PBEsol0 run on RuAgF6 (R-3), +2.4% uniaxial strain along [0001], other dimensions held finished: largest spin moment on one atom = 2.256 μB
HSE06 run on MnPb4Se2Te3 (I4mm), ε_biax = +2.4% in the (001) plane, all other strains zero (remark: not the ground state) finished: largest spin moment on one atom = 4.665 μB, energy relative to the unstrained cell = 12.05 meV/atom, mean in-plane stress, positive in tension = 2.406 GPa
rev-vdW-DF2+SOC run on chromium sulfide chloride (Pmmn) finished: largest spin moment on one atom = 2.883 μB, largest orbital moment on one atom, in size = 0.025 μB
HSE06 run on CrMo2ZrN4 (P3m1) finished: largest spin moment on one atom = 2.774 μB
HLE16 run on V3CaO8 (P2_1/m) finished: largest spin moment on one atom = 1.313 μB
r2SCAN run on CrCsP2S7 (C2) finished: largest spin moment on one atom = 2.846 μB
HSE06 run on PuF3 (P63/mmc) finished: largest spin moment on one atom = 4.455 μB
LDA run on CrFBr2 (Immm) finished: largest spin moment on one atom = 2.725 μB, magnetocrystalline anisotropy (positive for an easy axis) = 0.052 meV/atom, magnetocrystalline anisotropy per volume (positive for an easy axis) = 0.387 MJ/m³, orbital moment of the most magnetic element = -0.009 μB
r2SCAN run on V2TaTiO6 (R3) finished: largest spin moment on one atom = 2.406 μB
r2SCAN run on CuCoY2O6 (R-3) (remark: doubtful) finished: largest spin moment on one atom = 0.803 μB
sX-LDA run on MnSb4Se7 (C2/m), uud state finished: largest spin moment on one atom = 4.683 μB
PBEsol run on Pd2PuSi2 (I4/mmm), +1.6% isotropic strain within the (110) plane (remark: doubtful: the result may have an error that comes from the set-up or the analysis) finished: largest spin moment on one atom = 4.839 μB
LAK run on MoKCs2BrCl5 (I4mm) finished: largest spin moment on one atom = 2.562 μB
PBEsol run on Ba2UMnS6 (Fm-3m) finished: largest spin moment on one atom = 3.604 μB
r2SCAN run on RbH3Cu2S2O10 (C2/m) (remark: not the ground state) finished: largest spin moment on one atom = 0.706 μB
HSE06 run on ZrVS3Se (Pm) finished: largest spin moment on one atom = 1.137 μB
r2SCANh run on Zr2TiVS8 (P-3m1), at 1 GPa finished: largest spin moment on one atom = 1.286 μB
rSCAN run on RuCrP (Pnma) finished: largest spin moment on one atom = 3.233 μB, median energy of the optical transitions = 1.952 eV
LDA run on VAlO3 (P63/mmc), spins parallel finished: largest spin moment on one atom = 1.817 μB
LDA+U run on NiBa3N2O (P4/mmm) finished: largest spin moment on one atom = 1.334 μB
PBEsol run on CsCrTe2 (R3m), at 0.5 GPa finished: largest spin moment on one atom = 3.064 μB, magnetocrystalline anisotropy (positive for an easy axis) = 0.067 meV/atom, magnetocrystalline anisotropy per volume (positive for an easy axis) = 0.350 MJ/m³, orbital moment of the most magnetic element = 0.037 μB
HSE06 run on ordered MnClBr0.5I0.5 (R3m), -0.5% uniaxial deformation along [0001] finished: largest spin moment on one atom = 4.582 μB
DD-r2SCANH run on GdSH (P-6m2) finished: largest spin moment on one atom = 6.807 μB
vdW-DF-cx run on Mn2TaS6 (C2/m), ↑↓↑↓ spin stacking of (010) planes finished: largest spin moment on one atom = 2.760 μB